Q: What does PBEsol at r²SCAN's lattice give for the Au(Si)-F(i) complex in elemental silicon (charge state -1, C1 symmetry, close to Cs)?
A: The defect bond length d_F-Si from a single-k-point calculation in the 64-site supercell is 1.649 Å.